Crystal  Space group  System  Method  Result
BaSrPdGa  R3m  -  PBEsol  resistivity times mean free path, ρλ (in the basal plane) 15.74 10⁻¹⁶ Ω m²; Poisson's ratio (Hill average) 0.404; longitudinal speed of sound in a polycrystal 2.297 km/s; transverse speed of sound in a polycrystal 0.921 km/s; elastic Debye temperature 95.13 K
TiGaAl  P-6m2  -  r2SCAN  resistivity times mean free path, ρλ (in the basal plane) 16.65 10⁻¹⁶ Ω m²; resistivity times mean free path, ρλ (along c) 7.412 10⁻¹⁶ Ω m²
RhIr2  P-3m1  -  r2SCAN  resistivity times mean free path, ρλ (in the basal plane) 3.848 10⁻¹⁶ Ω m²; resistivity times mean free path, ρλ (along c) 4.690 10⁻¹⁶ Ω m²
YNiGa2  R-3m  using the YNiSi2 cell parameters  PBEsol  resistivity times mean free path, ρλ (in the basal plane) 10.36 10⁻¹⁶ Ω m²; resistivity times mean free path, ρλ (along c) 29.29 10⁻¹⁶ Ω m²
Nb2CSb  R-3m  -  r2SCAN  resistivity times mean free path, ρλ (in the basal plane) 9.157 10⁻¹⁶ Ω m²; resistivity times mean free path, ρλ (along c) 13.68 10⁻¹⁶ Ω m²
HfZrC  P3m1  -  r2SCAN  resistivity times mean free path, ρλ (in the basal plane) 13.00 10⁻¹⁶ Ω m²; resistivity times mean free path, ρλ (along c) 31.72 10⁻¹⁶ Ω m²
Hf2NiAu  P4mm  using the Ti2NiAu cell parameters  r2SCAN  resistivity times mean free path, ρλ (in the basal plane) 11.42 10⁻¹⁶ Ω m²; resistivity times mean free path, ρλ (along c) 14.31 10⁻¹⁶ Ω m²
Nb2AuC  R3m  -  r2SCAN  resistivity times mean free path, ρλ (in the basal plane) 9.028 10⁻¹⁶ Ω m²; resistivity times mean free path, ρλ (along c) 12.15 10⁻¹⁶ Ω m²
AlYSn2  I4/mmm  -  r2SCAN  resistivity times mean free path, ρλ (in the basal plane) 13.27 10⁻¹⁶ Ω m²; resistivity times mean free path, ρλ (along c) 17.35 10⁻¹⁶ Ω m²
Mo2RuAl  P4mm  using the Mo2RuCu cell parameters  r2SCAN  resistivity times mean free path, ρλ (in the basal plane) 10.29 10⁻¹⁶ Ω m²; resistivity times mean free path, ρλ (along c) 11.35 10⁻¹⁶ Ω m²
fcc gold  -  under biaxial strain of +3% in the (111) plane  PBEsol  resistivity times mean free path, ρλ (in the basal plane) 8.605 10⁻¹⁶ Ω m²; resistivity times mean free path, ρλ (along c) 8.425 10⁻¹⁶ Ω m²; mean in-plane stress, positive in tension 4.033 GPa
Ti2RuZn  P4/mmm  -  r2SCAN  resistivity times mean free path, ρλ (in the basal plane) 24.71 10⁻¹⁶ Ω m²; resistivity times mean free path, ρλ (along c) 19.07 10⁻¹⁶ Ω m²
SrSn2  P-3m1  -  PBEsol  resistivity times mean free path, ρλ (in the basal plane) 71.66 10⁻¹⁶ Ω m²; Poisson's ratio (Hill average) 0.286; longitudinal speed of sound in a polycrystal 3.343 km/s; transverse speed of sound in a polycrystal 1.830 km/s; elastic Debye temperature 191.5 K
delta-AuSn  -  -  AM05  resistivity times mean free path, ρλ (in the basal plane) 10.42 10⁻¹⁶ Ω m²; resistivity times mean free path, ρλ (along c) 11.98 10⁻¹⁶ Ω m²
YNb2Ru3  P4/mmm  -  PBEsol  resistivity times mean free path, ρλ (in the basal plane) 13.38 10⁻¹⁶ Ω m²; resistivity times mean free path, ρλ (along c) 9.503 10⁻¹⁶ Ω m²; Poisson's ratio (Hill average) 0.335; longitudinal speed of sound in a polycrystal 5.124 km/s; transverse speed of sound in a polycrystal 2.550 km/s; elastic Debye temperature 332.9 K
Zr2CSn  R-3m  -  r2SCAN  resistivity times mean free path, ρλ (in the basal plane) 9.889 10⁻¹⁶ Ω m²; resistivity times mean free path, ρλ (along c) 28.34 10⁻¹⁶ Ω m²
ZrRuSi2  R-3m  using the ZrCoSi2 cell parameters  SG4  resistivity times mean free path, ρλ (in the basal plane) 11.27 10⁻¹⁶ Ω m²; resistivity times mean free path, ρλ (along c) 19.49 10⁻¹⁶ Ω m²
ScZnAg2  P4mm  using the ScAuAg2 cell parameters  r2SCAN  resistivity times mean free path, ρλ (in the basal plane) 12.14 10⁻¹⁶ Ω m²; resistivity times mean free path, ρλ (along c) 11.49 10⁻¹⁶ Ω m²
Nb4Mo  I4/m  -  PBEsol  resistivity times mean free path, ρλ (in the basal plane) 5.698 10⁻¹⁶ Ω m²; resistivity times mean free path, ρλ (along c) 4.492 10⁻¹⁶ Ω m²; Poisson's ratio (Hill average) 0.403; longitudinal speed of sound in a polycrystal 5.269 km/s; transverse speed of sound in a polycrystal 2.124 km/s; elastic Debye temperature 278.4 K
CuRh2Zn  I-4m2  on the lattice of IrRh2Zn  PBEsol  resistivity times mean free path, ρλ (in the basal plane) 10.47 10⁻¹⁶ Ω m²; resistivity times mean free path, ρλ (along c) 12.78 10⁻¹⁶ Ω m²
SrMgAg  P4/nmm  -  PBEsol  resistivity times mean free path, ρλ (in the basal plane) 11.61 10⁻¹⁶ Ω m²; resistivity times mean free path, ρλ (along c) 23.63 10⁻¹⁶ Ω m²; Poisson's ratio (Hill average) 0.358; longitudinal speed of sound in a polycrystal 3.275 km/s; transverse speed of sound in a polycrystal 1.541 km/s; elastic Debye temperature 170.9 K
AgCu  R-3m  using the PtCu cell parameters  optPBE-vdW  resistivity times mean free path, ρλ (in the basal plane) 7.510 10⁻¹⁶ Ω m²; resistivity times mean free path, ρλ (along c) 7.840 10⁻¹⁶ Ω m²
BaCu2Al  R-3m  -  r2SCAN  resistivity times mean free path, ρλ (in the basal plane) 10.58 10⁻¹⁶ Ω m²; resistivity times mean free path, ρλ (along c) 44.85 10⁻¹⁶ Ω m²
PtCuAl2  P-6m2  -  PBEsol  resistivity times mean free path, ρλ (in the basal plane) 11.97 10⁻¹⁶ Ω m²; resistivity times mean free path, ρλ (along c) 9.670 10⁻¹⁶ Ω m²; Poisson's ratio (Hill average) 0.343; longitudinal speed of sound in a polycrystal 4.874 km/s; transverse speed of sound in a polycrystal 2.382 km/s; elastic Debye temperature 329.0 K